Computed values

1. aqueous [Cd(C2HO4)(H2O)5]⁺, octahedral, singlet, ligand bound by 1 carboxyl O, protonated at carboxyl O; ligand, in any protonation state: oxalate: B3LYP-D4/C-PCM with 12 explicit outer waters avg. d(Cd–O_carboxyl) 2.352 Å, mean Cd–O(aqua) distance 2.344 Å, number of H-bonds donated by the solute to the outer waters 9, number of H-bonds accepted from outer-shell waters 5